Calculated properties

* C2HN7O6 in P2_1/c, No. 14: evGW0 theoretical band gap 7.3 eV
* GeIO6Rb in P312, No. 149: TASK theoretical band gap 4.0 eV